Calculated properties

Calculations on a Ga atom (bonded to 4 O; 3.61 Å from the defect) at an O vacancy (charge 0; the missing O was bonded to 3 Ga; nearest metals Ga at 1.4 Å, Ga at 1.6 Å, Ga at 2.3 Å, Ga at 3.1 Å and Ga at 3.6 Å) in Ga2O3 in the amorphous state with HSE06 on r²SCAN geometries (remark: such values missed their lab check; a learned potential made the glass) yield a ⁷¹Ga C_Q of 18.5 MHz.
With HSE06 on r²SCAN geometries, we obtain for a Ga atom (bonded to 4 O; 2.89 Å from the defect) at interstitial H (charge +1; as a hydroxyl; nearest metals Zn at 2.3 Å, Ga at 2.6 Å, In at 2.6 Å, In at 2.7 Å and Ga at 2.9 Å) in amorphous In-Ga-Zn oxide (In:Ga:Zn = 2:3:1) (remark: such values missed their lab check; a learned potential made the glass; the sign means little, as η is near 1) a ⁷¹Ga C_Q of 18.8 MHz.
Calculations on a Ga atom (bonded to 4 O; 3.10 Å from the defect) at an O vacancy with one H 3.7 Å away (charge -1; as H on metal; the missing O was bonded to 1 In and 2 Ga; the metals nearest to the vacant site are In at 1.5 Å, In at 2.0 Å, In at 2.4 Å, In at 3.3 Å and Ga at 3.3 Å) in amorphous In-Ga-O with In:Ga = 1:1 with HSE06 on r²SCAN geometries (remark: such values missed their lab check; a learned potential made the glass; it may ionize in a larger cell; metals trap two of the electrons, and in HSE06 such forms are almost never as stable as charge +1) yield a ⁷¹Ga C_Q of -9.0 MHz.
With LAK on r²SCAN geometries, we obtain for a Ga atom (bonded to 4 O and 1 H; to 4 O without the defect; 1.79 Å from the defect) at an O vacancy holding one H (charge -1; as H on metal; the missing O was bonded to 3 Ga; nearest metals Ga at 1.8 Å, Ga at 1.8 Å, Ga at 2.6 Å, Ga at 3.4 Å and Ga at 3.5 Å) in amorphous In-Ga oxide (In:Ga = 1:5) (remark: such values missed their lab check; a learned potential made the glass; metals trap two of the electrons, and in HSE06 such forms are almost never as stable as charge +1; includes a lasting rearrangement of the glass) a ⁷¹Ga C_Q of 23.1 MHz.